## ordered Ba0.5Ca0.5TiO3 (P4mm), biaxial ε∥ = +3%, (001) plane
PBE results
average in-plane stress (tensile positive): 4.931 GPa

## Nb4C3N (Pm-3m)
r2SCAN results
volume per atom: 11.1 Å³/atom

## Ba3TaTi2O9 (P4/mmm), at 9 GPa
PBEsol results
density of states N(E) averaged over approximately EF ± 0.4 eV: 0.173 states/eV per atom

## YSc2InN4 (R3m)
MACE-MPA-0+D3(BJ) (machine-learned potential) results
minimum optical phonon frequency ω_min at the Γ point (imaginary modes negative): 93.72 cm-1

## TaV2N3 (P-3m1)
PBEsol results
mass density: 9.781 g cm⁻³
⟨dNN⟩: 2.077 Å
a: 2.965 Å
unit-cell edge length c: 7.244 Å
average distance from the V site to its 6 nearest neighbors: 2.063 Å

## GaScO3 (R3c), keeping the GaAlO3 lattice
AM05 results
remark: doubtful
conduction-band effective mass: 2.43 mₑ

## InGaAl2N4 (I-4), at 10 GPa
PBEsol results
remark: without LO-TO splitting
ω_max(Γ): 759 cm-1

## V6Mn2Co4C (Fd-3m)
PBE results
maximum spin magnetic moment on a single atom: 0.980 μ_B